Simulation summary

formula & space group & case & functional & remark & result \\
\hline
layer of (100)-oriented o-Hf0.5Zr0.5O2 with an amorphous Al2O3 underlayer & - & Hf atom (bonded to 7 O at 2.03 to 2.28 Å; 6.4 Å into the orthorhombic Hf0.5Zr0.5O2 from the interface) in a stack & PBEsol ΔSCF on HSE06 geometries & atoms' shifts narrowly missed their lab check; one small model of the interface; the alloy is an ordered stand-in; the frozen core made Hf's shifts 21% too large in test molecules & core-level Hf 4f binding-energy shift (relative to the mean line inside the orthorhombic Hf0.5Zr0.5O2) 0.03 eV; initial-state part of the Hf 4f shift (relative to the mean line inside the orthorhombic Hf0.5Zr0.5O2) 0.03 eV; final-state (screening) part of the Hf 4f shift (relative to the mean line inside the orthorhombic Hf0.5Zr0.5O2) 0.00 eV \\
adsorbate-free Cu (111) facet & - & C atom (in C6H6N; bonded to H and 2 C, and to Cu of the surface) of the adsorbed product of the step aniline → NHPh* + H* (aniline dissociates at a bond to H), surface concentration Γ = 1.14 nm⁻² & PBEsol ΔSCF on r2SCAN+rVV10 geometries & its lab check passed, but had no case like this; the product may have lower forms & core-level C 1s binding energy (from the Fermi level, calibrated to one measured line) 284.29 eV \\
Cl-substituted a-HfO2 (initially bare, 7.5 O nm⁻² replaced, 2 Cl for each) & - & reaction O(surface) + Cl2(g) → 2 Cl(surface) + 1/2 O2(g), simulation cell with a 1.20 nm² cross-section parallel to the surface & RPBE//r2SCAN+rVV10 & not checked against measurements; a rebuilt layer, which a real surface needn't reach; one patch of a glass that a learned potential made; the slab may be too thin & mean reaction energy (from zero up to this coverage) 0.02 eV \\
clean Si(001)-(2×1) & - & reaction SiH4(g) → SiH3* + H* (dissociative adsorption) at the two atoms of one dimer (bare Ge and bare Ge), cell cross-section 2.36 nm² parallel to the surface & transition-state theory on RPBE//r2SCAN+rVV10 & r2SCAN+rVV10 missed its lab check on barriers & log10 of the rate of crossing the barrier in s⁻¹ (from the gas at 1 Torr, per free site, 400 °C) -2.2; log10 of the rate of crossing the barrier in s⁻¹ (from the gas at 1 Torr, per free site, 600 °C) -0.9; log10 of the rate of crossing the barrier in s⁻¹ (from the gas at 1 Torr, per free site, 800 °C) 0.0; log10 of the rate of crossing the barrier in s⁻¹ (from the gas at 1 Torr, per free site, 1000 °C) 0.6 \\
Co(CH3N(CH3)CH2CHN(CH3)CH3)* → Co* + CH3N(CH3)CH2CHN(CH3)CH3* on CoAl(110) (mixed Al/Co termination) & - & - & harmonic transition-state theory on r2SCAN+rVV10//rev-vdW-DF2 & the same calculation in rev-vdW-DF2 missed its lab check on barriers; the energy of spin polarization is rev-vdW-DF2's; may be too high, as its change with spin is borrowed; the slab's lower magnetic state isn't used & log10 of the forward rate constant in s⁻¹ (200 °C) -2.8; log10 of the forward rate constant in s⁻¹ (300 °C) -0.2; log10 of the forward rate constant in s⁻¹ (400 °C) 1.5 \\
amorphous In-Ga-Zn-O (In:Ga:Zn = 4:2:3) & - & O atom (bonded to 2 In, 1 Ga and 1 Zn; 2.61 Å from the defect) at an O vacancy holding one H (charge -1; as H on metal; the missing O was bonded to 1 In, 1 Ga and 1 Zn; nearest metals Ga at 1.4 Å, In at 1.8 Å, Zn at 2.2 Å, In at 3.2 Å and Zn at 3.3 Å) & LAK on r2SCAN geometries & such values missed their lab check; a learned potential made the glass; it may ionize in a larger cell; metals trap two of the electrons, and in HSE06 such forms are almost never as stable as charge +1 & quadrupole coupling C_Q of ¹⁷O 2.12 MHz \\
Mg-doped polar orthorhombic ZrO2 (Pca2₁) with Mg on 3.12% of cation sites and charge-compensating vacancies on 1.56% of O sites & - & Zr31MgO63 SQS supercell, one configuration, matched to the polar phase's (111) plane at +2% biaxial strain, own lowest-energy orientation & HSE06 on r2SCAN+rVV10 geometries & not checked against measurements & highest filled level relative to the polar Pca21 film's (aligned at the anions) 0.00 eV; lowest empty level relative to the polar Pca21 film's (aligned at the anions) 0.00 eV \\
AlH(CH3)2Cl* → Al(CH3)2Cl* + H* on the Al-terminated RuAl(100) surface & - & - & rev-vdW-DF2 & this method missed its lab check & activation barrier from the adsorbed reactant 0.70 eV \\
gas-phase dissociative ionization e⁻ + RhCp(C2H4)(CO) → RhCp(C2H4)⁺ + CO + 2 e⁻ & - & - & r2SCAN-D4//ωB97X-D3(BJ) & not checked against measurements & thermochemical threshold energy at 0 K 9.01 eV \\
IGZO (InGaZnO4) & P2/m & Ga–N defect pair (Ga_Zn–N_O), Ga and Zn ordered in rows, charge 0, on the O site with 2 Ga at 1.89 to 1.90 Å and 2 Zn at 1.99 to 2.34 Å, atom: N with 3 Ga at 1.89 to 2.00 Å and 1 Zn at 1.96 Å, part of the defect & PBEsol ΔSCF on r2SCAN geometries & such values missed their lab check & core-level N 1s binding-energy shift (relative to N on O's site at charge -1) 0.87 eV \\
reaction of HF with Si(OH)(OSiH3)2(NHSiH3) in water to give SiH3(OH) and SiF(OH)(OSiH3)(NHSiH3) & - & in pure water, 1 M undissociated molecules, continuum solvation only & ωB97M-V/C-PCM//B3LYP-D4 & checked against only a few measurements & Gibbs energy of reaction at 25 °C -26.9 kJ/mol \\
isolated slab with 8 metal-atom layers built from bulk P21/c Hf0.5Zr0.5O2 in the (110) orientation & - & alternating Hf and Zr planes, bare surfaces & r2SCAN+rVV10 & not checked against measurements & surface stress along the cell's 5.27 Å edge (positive if tensile) -2.57 N/m; surface stress perpendicular to the cell's 5.27 Å edge (positive if tensile) 1.60 N/m; magnitude of the shear surface stress along the cell's 5.27 Å edge 0.22 N/m \\
gaseous NbO(NH2)3 & - & name: triamidooxoniobium & ωB97M-V//ωB97X-D3(BJ) & a structure keeps a stray imaginary mode & change in the cation's energy on relaxing from the neutral's geometry -0.23 eV \\
nitrogen at the coincidence-lattice interface of iridium (111) with the (0001) face of β-phase Si3N4 & - & 1 solute per 1.60 nm², 25:3 surface unit cell match, twist angle 30°, Si3N4 strain 3.2% and 3.2% & GGA-PBEsol & not checked against measurements; an idealized interface, with no sites tried inside the Si3N4 & segregation energy from an interstitial site in bulk Ir (negative if bound) (most stable site) -2.38 eV \\
removal of SiH3 from gaseous Si5H12 to leave Si(SiH3)3 & - & - & B2GP-PLYP-D3(BJ)//ωB97X-D3(BJ) & not checked against measurements & bond dissociation energy at 0 K 3.10 eV \\
gaseous PtBr & - & name: platinum monobromide & ωB97M-V//ωB97X-D3(BJ) & not checked against measurements; includes a large, rough spin-orbit shift & vertical ionization energy 9.32 eV \\
free-standing (01-11) film of 6 cation layers cut from hexagonal (P-3m1) La2O3 & - & planes indexed in a 3.9 Å × 3.9 Å × 6.1 Å cell, no surface passivation, after in-plane cell relaxation, using pre-relaxation areas & r2SCAN+rVV10 & not checked against measurements & surface energy (mean of both faces) 0.91 J/m²; energy relative to the bulk hexagonal (P-3m1) phase 258.1 meV per cation; magnitude of the difference between its faces' vacuum levels 0.00 eV \\
silanol-terminated SiO2 (α-cristobalite, (101) face) with 4.9 single ≡Si–OH sites per nm² & - & C atom (in C9H17HfN2O3; bonded to H, O and 2 C; one of 2 alike) of the adsorbed product of the step O-Hf(C5H5)(NMe2)2* + O3 → O-Hf(NMe2)2(C5H5O3)* (earlier: HfCp(NMe2)3 binds at O-H and loses NMe2 as HNMe2), surface concentration Γ = 0.61 nm⁻² & HSE06 ΔSCF on r2SCAN+rVV10 geometries & not checked against measurements; the product may have lower forms & core-level C 1s binding-energy shift (relative to C bonded to H, 2 C and Hf in gaseous HfCp(NMe2)3) 1.70 eV \\
gas-phase abstraction Rh(EtCp)(chd) + H → Rh(cyclo[C(CH2CH2)CHCHCHCH])(chd) + H2 & - & chd: 1,3-cyclohexadiene & PW6B95-D3(BJ)//ωB97X-D3(BJ) & the same calculation in ωB97M-V missed its lab check on transition metals' reaction enthalpies & reaction enthalpy at 298 K -12.1 kJ/mol \\
an O vacancy holding one H in amorphous Ga-Zn oxide (Ga:Zn = 1:2) & - & charge 0, with H bonded to Zn at 1.62 Å, Zn at 1.69 Å, and 2.67 Å from the nearest O & r2SCAN meta-GGA & a learned potential made the glass & Bader charge of H -0.39 e \\
bare Rh(111) & - & surface Rh atom (bonded to 9 Rh, and to C and Al of the adsorbate; 0.2 Å above the adsorbate-free surface's top heavy atom; one of 2 alike) beside intact adsorbed AlHMe2, coverage 1.01 per nm² & r2SCAN+rVV10 & at best metastable, as a reacted form is lower & shortest bond length Rh-Rh 2.65 Å; longest bond length Rh-Rh 2.82 Å; bond length Rh-C (to the adsorbate) 2.15 Å; bond length Rh-Al (to the adsorbate) 2.46 Å \\
3R-MoS2 & R3m & Ta on Mo's site & HSE06 hybrid DFT & this method missed its lab check & highest stable charge 0.00 e; lowest stable charge -1 e \\
gas-phase reaction SiHMe3 → SiMe3 + H & - & - & a collision-limit estimate on CCSD(T)//PBE0-D3(BJ) & not checked against measurements & log10 of an upper bound on the high-pressure rate constant in s⁻¹ (200 °C) -26.7; log10 of an upper bound on the high-pressure rate constant in s⁻¹ (300 °C) -19.1; log10 of an upper bound on the high-pressure rate constant in s⁻¹ (400 °C) -13.7 \\
HfO2/SiO2 doped with La on (001)-oriented Si & - & O atom (bonded to 2 Si at 1.62 to 1.73 Å with an angle of 153°; 1.7 Å from the defect's centre; at the Si/SiO2 interface at the channel's upper face) at a Si dangling bond (backed by two Si and one O) (charge -1; 0.2 Å into the Si from the Si/SiO2 interface at the channel's upper face) in a stack & HSE06 ΔSCF & atoms' shifts narrowly missed their lab check; one small model of the interface & core-level O 1s binding-energy shift (relative to the same atom without the defect) -1.09 eV \\